DFT results

Calculations on the etch step (*Si)2SiCl2 → the surface without it + SiCl2(g) (SiCl2 leaving; once the site has reacted with 1 HCl) on mono-H-terminated Si(100)-(2×1) (one H bonded to each dimer atom) (1.18 nm² slab cell) with RPBE//r2SCAN+rVV10 (remark: r2SCAN+rVV10 missed its lab check on desorption) yield a ΔE to the separated products of 1.98 eV and an energy to desorb the gaseous product of -0.14 eV. Calculations on the gas-phase dissociative electron attachment e⁻ + Ir(PF3)4 → Ir(PF3)3⁻ + PF3 with ωB97M-V//ωB97X-D3(BJ) (remark: not checked against measurements) yield a thermochemical reaction threshold ΔE(0 K) of -1.51 eV. Calculations on an O atom (bonded to 2 In and 1 Zn at 1.88 to 2.07 Å) in amorphous In-Ga-Zn oxide (In:Ga:Zn = 3:1:2) (defect-free, quenched sample 4) with HSE06 on r2SCAN geometries (remark: such values missed their lab check; a learned potential made the glass) yield a ¹⁷O NMR quadrupolar coupling parameter C_Q of 5.35 MHz. Calculations on C at the coherent interface of Cu(111) with two sheets of h-BN (one solute atom per 0.66 nm², matched at 1:1 surface cells, rotated by 0°, BN strained by 0.7% and 0.7%) with r2SCAN+rVV10 (remark: not checked against measurements; an idealized interface, with no sites tried inside the BN; may not be fully relaxed) yield an E_seg^FS, interstitial solute from bulk Cu to the Cu fracture surface (negative = bound) of -0.29 eV. Calculations on wurtzite-structure AlN with 16.7% of its cation sites occupied by Sc (Al40Sc8N48 SQS (one configuration), (0001) film strained biaxially by -3%, homogeneous +P to -P or reverse switching through the layered hexagonal structure) with r2SCAN+rVV10 yield a volume per cation at the transition state of 19.05 Å^3, a c/a ratio at the saddle point of 1.499 and a computed band gap Eg (at the transition state) of 2.59 eV. Calculations on cleavage of free SnCl3(NH2)⁺ into SnCl2(NH2) and Cl with the charge retained on the Cl fragment with ωB97M-V//ωB97X-D3(BJ) (remark: not checked against measurements) yield a D(0 K) of 6.89 eV. Calculations on the reaction SiH4* + Cl* → SiH3* + HCl* on Si-terminated hexagonal MoSi2(10-11) with optB88-vdW//rev-vdW-DF2 (remark: not checked against measurements) yield an energy change of the surface reaction, each species adsorbed on its own of 0.66 eV. Calculations on a Ga atom (bonded to 4 O; 3.53 Å from the defect) at an O vacancy (charge +2; the missing O was bonded to 2 In, 1 Ga and 1 Zn; nearest metals In at 2.3 Å, Zn at 2.5 Å, In at 3.0 Å, Ga at 3.3 Å and Ga at 3.4 Å) in amorphous InGaZnO4 quenched at 270 K/ps with DFT (r2SCAN) (remark: such values missed their lab check; a learned potential made the glass; includes a lasting rearrangement of the glass) yield a C_Q(⁷¹Ga) of 13.8 MHz and an electric field gradient asymmetry parameter of 0.81. Calculations on a Mg-for-Hf substitution (MgHf) in HfZrO4 in Pc (net spin moment: 1 μB for charge +1, 0 μB for charge 0, metastable defect configuration for charge 0) with DD-r2SCAN (remark: the same atoms are lower as another defect) yield a mass-weighted displacement ΔQ between charge states +1 and 0 of 2.85 amu^½ Å and a largest atomic displacement between the +1 and 0 charge states of 0.19 Å. Calculations on the etch step (*Ge)2(*GeH)SiH + H2O(g) → (*Ge)2SiH(OH) + *GeH2 (H2O breaking the Si-Ge dimer bond) on (100)-(2×1) Si0.5Ge0.5 with one H on each dimer atom (bonded neighbors of one Si in the initial state: H (1.49 Å), Ge (2.38 Å), Ge (2.39 Å), Ge (2.44 Å), lateral cell area 1.22 nm²) with RPBE//r2SCAN+rVV10 (remark: not checked against measurements; one random arrangement of the alloy) yield a reactant adsorption energy before reaction (negative means binding) of 0.10 eV, a reaction energy with the separated reactants as the zero of energy of -0.16 eV and a product energy relative to the isolated reactants, at the most favourable site found of -0.23 eV. With PBEsol on r2SCAN geometries, we obtain for an extra In atom in amorphous Ta4N5 (relaxed from the largest voids, mean over sites) (remark: the same calculation in r2SCAN missed its lab check; a learned potential made the glass; other atoms move most in some hops; the glass settled further at some sites; single hops understate the barrier to diffusion) a migration barrier of the lowest-energy single hop, relative to its starting site of 1.54 eV and an E_sol at the saddle point of the easiest hop, referenced to bulk In of 3.00 eV. With ωB97M-V//r2SCAN+rVV10, we obtain for the reaction Hf(NMe2)4* → Hf vacancy + Hf(NMe2)4(g) at a top Hf atom (originally bonded to 5 F and 1 O) on amorphous HfO2 with 6.7 F per nm² (1.19 nm² cell) (remark: not checked against measurements; a state may be metastable; one patch of a glass that a learned potential made; the surface is metastable, as it has a lower form) a desorption energy (E_des) of the etch product of 4.07 eV. Calculations on CH3CHCHC* → CH2CHCHC* + H* on Co/Si-terminated CoSi(100) with harmonic transition-state theory on r2SCAN+rVV10//rev-vdW-DF2 (remark: the same calculation in rev-vdW-DF2 missed its lab check on barriers; the slab's lower magnetic state isn't used) yield a log10 of the rate constant of the forward reaction in s⁻¹ at 200 °C of 3.2, a log10 of the rate constant of the forward reaction in s⁻¹ at 300 °C of 4.8, a log10 of the rate constant of the forward reaction in s⁻¹ at 400 °C of 6.0 and a 300 °C reverse rate constant per site at unit coverages, log10(k/s⁻¹) of 6.9. Calculations on a F-for-O substitution (FO) in sinoite (Si2N2O) (defect charge +1, Cs point symmetry) with DFT (r2SCAN) yield a mean F–Si distance (defect F to 2 Si neighbours) of 1.788 Å and a total spin moment m_spin of 0 Bohr magnetons. With r2SCAN on r2SCAN+rVV10 geometries, we obtain for the reaction As-Se + H2O → As-OH + H-Se of one molecule with one As-Se bond in non-crystalline As2Se3 (at one 2.4 Å bond picked as typical, with the attacked As bonded to 3 Se, and the leaving Se to 1 Se and 1 As at an angle of 97° to the bond) (remark: the same calculation in r2SCAN+rVV10 missed its lab check on reaction energies; a learned potential made the glass) a reaction energy ΔE referenced to the isolated molecule and the bare glass, negative if favorable of 0.85 eV. With hybrid DFT (HSE06), we obtain for a P-for-O substitution (PO) in ferroelectric LiTaO3 in R3c (remark: an unsure finite-size correction; the host's gap is unsure; not checked against measurements) a (+5/+7) transition level above the valence band of 2.98 eV and a (+5/+7) transition level below the conduction band of 2.50 eV.